Calculated properties

1. lanthanum rhodium platinum silicide (La2Rh3PtSi4) (P-4m2): DFT-r2SCAN volume per atom 17.7 Å^3/atom
2. ScCrS3 (R-3): DFT-r2SCAN volume per atom 19.1 Å^3/atom
3. Fe6Al2C (P4/mmm): DFT-r2SCAN volume per atom 11.6 Å^3/atom
4. GdYbRh2B2N2 (P4mm): DFT-r2SCAN volume per atom 12.8 Å^3/atom
5. intermetallic W7Cr (R-3m): DFT-r2SCAN volume per atom 15.4 Å^3/atom
6. LiHgSBr (Pmma): r²SCAN+rVV10 volume per atom 25.4 Å^3/atom
7. intermetallic Zr3Cu4Sn6 (I4/mmm): DFT-r2SCAN volume per atom 19.6 Å^3/atom
8. CaGeF6 (P312): DFT-r2SCAN volume per atom 13.6 Å^3/atom